Simulation summary

| formula | theory | remark | standard deviation over samples of the activation energy of the defect's diffusivity at charge +1, 100 to 400 °C [eV] |
|---|---|---|---|
| hydrogen interstitial (H_i) in amorphous In-Zn oxide with In:Zn = 2:1 | r2SCAN + transition-state theory | a learned potential made the glass; the activation energy is too high, to judge by measurements | 0.20 |
| hydrogen interstitial (H_i) in amorphous In-W oxide with In:W = 14:1 | r2SCAN + transition-state theory | a learned potential made the glass; the activation energy is too high, to judge by measurements on In-Ga-Zn oxides | 0.18 |
| interstitial hydrogen in amorphous indium gallium zinc oxide (In:Ga:Zn = 2:1:2) | DD-PBE0 + transition-state theory with r2SCAN prefactors | a learned potential made the glass; the activation energy is too high, to judge by measurements | 0.18 |
| interstitial hydrogen in amorphous indium gallium tin oxide (In:Ga:Sn = 4:1:1) | HISS + transition-state theory with r2SCAN prefactors | a learned potential made the glass; the activation energy is too high, to judge by measurements on In-Ga-Zn oxides | 0.18 |